* isolated Al adatom on Cu(111) under 3% biaxial compressive strain: RPBE (remark: not checked against measurements) hopping diffusion barrier in the easiest direction 0.040 eV